DFT results

ordered AgAlS₀.₅Se₁.₅ in C2, no. 5, (100) face, 16.3 Å thick layer by HSE06 hybrid DFT → theoretical energy band gap 2.5 eV
RuCoNi intermetallic in C2/m, no. 12 by HSE06 hybrid DFT → theoretical energy band gap 0.0 eV